Simulation summary

[DFT-r2SCAN] PrAsSe in P4/nmm: volume = 24.7 Å³ per atom
[DFT-r2SCAN] hexagonal B6LiMoNb in P-6m2, no. 187: volume = 8.7 Å³ per atom